First-principles data

Sr2SbAsH2 (Pm, no. 6) / SevenNet-0+D3(BJ) (machine-learned potential) (remark: doubtful: it relaxed to a cell whose proportions differ from the given one's by over 8%) / volume 23.4 Å³ per atom
Cu6AsN (Fm-3m, no. 225) / DFT-PBEsol / volume 17.7 Å³ per atom
MgTi3N (Pm-3m) / N12 / volume 14.2 Å³ per atom
Al2ZrGe (I4/mmm, no. 139) / DFT (LDA) / volume 16.7 Å³ per atom
Ga3InP3As (Amm2, no. 38) / GFN1-xTB (tight binding) / volume 23.4 Å³ per atom
CdSrAsI (R-3m, no. 166), +2% biaxial strain parallel to (0001) / r2SCAN+D3(BJ) / volume 33.1 Å³ per atom
Zn2PbBeS4 (I-42m, no. 121) / DFT-r2SCAN / volume 20.8 Å³ per atom
ZnRh2Hf (Immm, no. 71) / PET-MAD-S 1.6 (machine-learned potential) / volume 14.9 Å³ per atom
Ni3Pt6Co2Fe (C2/m, no. 12) / EAM (force field) / volume 12.7 Å³ per atom
HgCd3STe3 (P3m1, no. 156), uniaxial [11-20] strain of -0.5% / DFT-r2SCAN / volume 32.7 Å³ per atom
NiCuGe4 (R-3m, no. 166) / DFT-PBEsol / volume 15.9 Å³ per atom
HfZnO3 (R3c, no. 161), uniaxial [1-100] strain of -0.75% / DFT-r2SCAN / volume 11.5 Å³ per atom
TiCu3NaS4 (P-43m, no. 215) / PET-OMat-S (machine-learned potential) / volume 20.0 Å³ per atom
Al4ZnAs4S (R3m, no. 160) / DFT-PBEsol / volume 22.2 Å³ per atom
AuSrAs (P63/mmc, no. 194) / optB88-vdW / volume 25.1 Å³ per atom
AgPt7Ge2 (Cm) / DFT-HSE06 / volume 16.2 Å³ per atom
Al3Zr2 (Fdd2, no. 43) / DFT-r2SCAN / volume 18.6 Å³ per atom
W3Nb (Pmm2) / SevenNet-0 (machine-learned potential) / volume 16.8 Å³ per atom
AlPtRuTi (P4mm, no. 99) / DFT (LDA) / volume 13.9 Å³ per atom
GaMnGe (P4/nmm, no. 129) / PET-OMat-S (machine-learned potential) / volume 15.2 Å³ per atom
Ga2AgMo (P4/mmm, no. 123) / DFT (LDA) / volume 14.7 Å³ per atom
K3BAsP (Cc, no. 9) / BEEF-vdW / volume 31.5 Å³ per atom
In2Ga3BAs6 (Pmm2) / DFT-HSE06 / volume 22.9 Å³ per atom
AgBaSi2P3 (P21/m, no. 11) / MACE-MPA-0 (machine-learned potential) / volume 23.5 Å³ per atom